First-principles data

Crystal  Functional  Remark  Activation energy in the easiest direction minus the bulk's [eV]  Activation energy in the easiest direction minus the bulk's, plus the segregation energy [eV]
Ge diffusion along the (10-12)[1-210] symmetric tilt grain boundary in hcp Ru  PBEsol  the same calculation in r2SCAN missed its lab check; may depend on the cell's width  -1.14  -1.98